DD-PBE0 on HSE06 geometries run on α-quartz SiO2, hydrogen interstitial next to a fluorine interstitial (H_i–F_i), q = +1, S = 1/2, approximately C1 symmetry (remark: HSE06, which gave the structure, may spread the hole too far) finished: total spin-up minus spin-down population of the F atoms = 0.11 electrons, total spin-up minus spin-down population of the H atoms = 0.00 electrons, total spin-up minus spin-down population of the O atoms = 0.91 electrons, total spin-up minus spin-down population of the Si atoms = -0.02 electrons